{"formula": "GeNi8P2", "sg": "Immm", "xc": "r²SCAN", "calculated VBM–CBM gap [eV]": 0.00}
{"formula": "NpO6Y2", "sg": "P42/mnm", "xc": "r²SCAN", "calculated VBM–CBM gap [eV]": 2.04}
{"formula": "Ag2CaCl8Tl", "sg": "P2/m", "xc": "HSE", "calculated VBM–CBM gap [eV]": 0.57}
{"formula": "CeGeS4Tl", "sg": "P-1", "xc": "HSE", "calculated VBM–CBM gap [eV]": 2.83}
{"formula": "O8Rb3Te2Tl", "sg": "P-3m1", "xc": "r²SCAN", "calculated VBM–CBM gap [eV]": 2.73}
{"formula": "vanadyl arsenate (VO(AsO4))", "sg": "Pna21", "xc": "HSE", "calculated VBM–CBM gap [eV]": 3.31}
{"formula": "C2H6S2", "sg": "P21/c", "xc": "HSE", "calculated VBM–CBM gap [eV]": 4.88}
{"formula": "GaHfPd", "sg": "P-62m", "xc": "r²SCAN", "calculated VBM–CBM gap [eV]": 0.00}
{"formula": "CaHNaO4Si", "sg": "P21", "xc": "GW (G0W0@r2SCAN)", "calculated VBM–CBM gap [eV]": 7.81}
{"formula": "CaMn2Cm2Ti2O12", "sg": "P1", "xc": "HSE", "calculated VBM–CBM gap [eV]": 3.01}
{"formula": "AgAu2GaTe4", "sg": "I-42m", "xc": "r2SCAN+rVV10", "calculated VBM–CBM gap [eV]": 0.00}
{"formula": "Tl3ThF7", "sg": "Cmcm", "xc": "r²SCAN", "calculated VBM–CBM gap [eV]": 3.58}